DFT results

beryllium-doped tetragonal ZrO2 (space group P42/nmc) with Be on 3.12% of its cation sites and compensating vacancies on 1.56% of its O sites, epitaxially strained to the (111) plane of the polar phase at -2% biaxial strain, in its own lowest-energy orientation, single Zr31BeO63 SQS by HSE06 on r²SCAN+rVV10 geometries (remark: the same calculation in r2SCAN+rVV10 missed its lab check) => energy relative to the polar Pca21 film -24.8 meV per formula unit
tetragonal (P42/nmc) HfO2 with Ca on 6.25% of the cation sites and compensating vacancies on 3.12% of the O sites, clamped to the polar phase's (001) plane at -2% biaxial strain, in its own lowest orientation, one quasi-random Hf30Ca2O62 cell by r²SCAN (remark: the same calculation in r2SCAN+rVV10 missed its lab check; the tetragonal cell is distorted, and is tetragonal only on average) => energy relative to the polar Pca21 film -4.0 meV per formula unit